Compound & Symmetry & System & Theory & Remark & Result & measured \\
\hline
Al$_{2}$SiO$_{5}$ & Pnnm, no. 58 & As substitutional on Si (As$_\text{Si}$), site fraction 1/4 & DFT-HSE06 & - & cell parameter a 7.814 Å; cell parameter along the b axis 7.921 Å; cell parameter along the c axis 5.614 Å; average distance from the impurity site to the 4 nearest atoms 1.778 Å; per-atom volume change ΔV/V$_{0}$ 1.656 % & - \\
ZrSnO$_{3}$ & R-3, no. 148 & 2D slab, 1-layer & DFT (LDA) & - & electron affinity χ 2.79 eV & - \\
GeSi$_{5}$ & R32, no. 155 & - & SCAN & - & computed band gap E$_{g}$ 0.64 eV & - \\
BiPd$_{9}$Nb$_{2}$ & P4/mmm, no. 123 & neutral Pd vacancy (V$_\text{Pd}$) (site 4 of 4), pure-element reservoirs, 24-atom supercell & r2SCAN+SOC & doubtful: it includes the strain energy of another functional's geometry & formation enthalpy 1.34 eV & - \\
Al$_{2}$CaSi$_{2}$ & P6$_{3}$/mmc, no. 194 & neutral Si vacancy (V$_\text{Si}$), 30-site supercell & DFT-PBEsol & - & DOS within ~0.4 eV of E$_{F}$ 0.259 states/eV per atom & - \\
high-temperature BaSiO$_{3}$ & - & (001) slab, 18.7 Å slab & DFT-r2SCAN & - & ionization energy 5.17 eV & - \\
Bi$_{2}$In$_{3}$Sr$_{2}$ & C2/m, no. 12 & (110) slab, 14.2 Å slab & DFT-r2SCAN & doubtful: this method may have relaxed the cell to another structure than the given one & DOS within ~0.2 eV of E$_{F}$ 0.285 states/eV per atom & - \\
Cs2CaI2Cl2 & I4/mmm & - & PET-MAD-S 1.6 (machine-learned potential) & - & K$_{0}$ 13 GPa & - \\
ceria (CeO$_{2}$) & Fm-3m, no. 225 & - & r2SCAN+D4+SOC & - & computed largest gap near E$_{F}$ 2.147 eV; computed HOMO-LUMO energy gap ΔE$_{HL}$ 2.147 eV & band gap 3.2 eV (cubic) \\
Co$_{4}$NbSc & F-43m, no. 216 & Zn substitutional on Co (Zn$_\text{Co}$), site fraction 1/16 & r2SCAN+rVV10 & - & DOS within ~0.4 eV of E$_{F}$ 1.188 states/eV per atom & - \\
RhCa$_{8}$ & Fm-3m, no. 225 & - & HISS & doubtful & DOS within ~0.2 eV of E$_{F}$ 0.587 states/eV per atom & - \\
MnTeMoO$_{6}$ & - & neutral O vacancy (V$_\text{O}$) (site 3 of 3) in a sheet, 36-site supercell & HISS & doubtful & ionization energy 6.91 eV & - \\
HfTa3C2As2 & P3m1 & (11-20) surface, 6.6 Å film & DFT-HSE06 & - & computed band gap E$_{g}$ 0.00 eV & - \\
TiWO$_{4}$ & I4$_{1}$md, no. 109 & - & PET-OMAD-S (machine-learned potential) & - & average volume per atom 10.8 Å3/atom & - \\
CsLiI2 & P4/nmm & (100) surface, 11.0 Å film & r2SCAN+rVV10 & - & ionization energy 6.07 eV & - \\
PtTi$_{10}$Sb$_{5}$ & I422, no. 97 & neutral Ti on the Sb site (Ti$_\text{Sb}$) (next to 10 Ti), pure-element reservoirs, 32-atom supercell & PET-MAD-S 1.6 (machine-learned potential) & - & formation enthalpy 2.31 eV & - \\
Hf$_{5}$Te$_{4}$ & I4/m, no. 87 & Pt substitutional on Hf (Pt$_\text{Hf}$) (12-fold site), 10% Pt substitution & DFT-HSE06 & - & DOS within ~0.4 eV of E$_{F}$ 0.440 states/eV per atom & - \\
HgAg$_{4}$Ge$_{2}$S$_{7}$ & Cc, no. 9 & Mn substitutional on Ag (Mn$_\text{Ag}$) (site 2 of 4), site fraction 1/8 & DFT-r2SCAN & doubtful: the moment doesn't fit the electron count, so bands are partly filled on this k-mesh & computed largest gap near E$_{F}$ 0.606 eV; computed HOMO-LUMO energy gap ΔE$_{HL}$ 0.000 eV & - \\
HfNb2N & P4/nmm & (101) surface, 9.3 Å film & DFT-r2SCAN & - & mean NN distance 2.305 Å; vertical distance between the film's topmost and bottommost nuclei 8.085 Å; closest atom–atom distance 2.058 Å & - \\
ZrTiSi4 & Pmma & (100) surface, 3.6 Å film & DFT-r2SCAN & doubtful & DOS within ~0.2 eV of E$_{F}$ 0.527 states/eV per atom & - \\
beta-Nb$_{2}$C & - & Sn substitutional on Nb (Sn$_\text{Nb}$), site fraction 1/18 & MACE-MPA-0 (machine-learned potential) & - & ΔE$_{sub}$ 2.53 eV & - \\
Pt$_{2}$MgSi$_{2}$ & C2/m, no. 12 & neutral C at an interstitial site (C$_\text{i}$), pure-element reservoirs, 30-atom supercell & OFR2 & doubtful: it includes the strain energy of another functional's geometry & formation enthalpy 2.49 eV & - \\
VNb$_{2}$CN$_{2}$ & P3m1, no. 156 & - & GAM & - & DOS within ~0.4 eV of E$_{F}$ 0.456 states/eV per atom & - \\
PtLi$_{2}$H$_{6}$ & Fm-3m, no. 225 & In substitutional on Pt (In$_\text{Pt}$), site fraction 1/8 & DFT-HSE06 & - & computed largest gap near E$_{F}$ 1.436 eV; computed HOMO-LUMO energy gap ΔE$_{HL}$ 0.000 eV; cell spin magnetic moment 1 μ_B; maximum atom-resolved spin moment 0.074 μ_B & - \\
Ba$_{4}$NaB$_{3}$N$_{6}$ & Im-3m, no. 229 & Sr substitutional on Ba (Sr$_\text{Ba}$), site fraction 1/16 & DFT-HSE06 & - & computed largest gap near E$_{F}$ 3.209 eV; computed HOMO-LUMO energy gap ΔE$_{HL}$ 3.209 eV & - \\
AgBC$_{4}$P$_{4}$ & P-43m, no. 215 & - & DFT-HSE06 & - & average volume per atom 27.8 Å3/atom & - \\
Cd$_{5}$S$_{3}$Se$_{2}$ & Imm2, no. 44 & - & DFT-HSE06 & - & cell parameter a 4.233 Å; cell parameter along the b axis 21.20 Å; cell parameter along the c axis 5.980 Å; crystal density 5.052 g cm⁻³; mean NN distance 2.570 Å; closest atom–atom distance 2.545 Å & - \\
SnPt$_{6}$Ti & P4/mmm, no. 123 & neutral Pt on the Sn site (Pt$_\text{Sn}$), pure-element reservoirs, 32-atom supercell & DFT-HSE06 & doubtful: it includes the strain energy of another functional's geometry & formation enthalpy 2.03 eV & - \\
TaO & Pm-3m, no. 221 & (110) slab, 12.8 Å slab & DFT-PBEsol & - & surface formation energy 2.96 J m⁻² & - \\
TiIn3 & I4/mmm & (100) surface, 4.2 Å film & DFT-PBEsol & - & vacuum work function 4.04 eV & - \\
Ti4MoNi & P4/mmm & (110) surface, 6.6 Å film & EAM (force field) & - & surface formation energy 1.57 J m⁻² & - \\
Ta$_{2}$ZrMgO$_{8}$ & P2, no. 3 & neutral H at an interstitial site (H$_\text{i}$), pure-element reservoirs, 24-atom supercell & MACE-MPA-0+D3(BJ) (machine-learned potential) & - & formation enthalpy 0.04 eV & - \\